a dielectric-dependent hybrid + spin-orbit coupling run on PbZrO3/Ba0.5Sr0.5Zr0.25Sn0.75O3 heterojunction, pseudomorphic on Ba0.5Sr0.5Zr0.25Sn0.75O3(001) finished: valence band discontinuity ΔE_v (positive if higher in PbZrO3) = 1.344 eV, calculated energy gap of PbZrO3 = 3.583 eV, calculated energy gap of Ba0.5Sr0.5Zr0.25Sn0.75O3 = 5.026 eV